Calculated properties

Task: estimate the rVV10 result for a neutral Zr interstitial in ZrTi4S10 (space group P-3m1) (45-atom cell).
Answer: D(E) averaged from about 0.4 eV below to about 0.4 eV above EF 0.425 states/eV per atom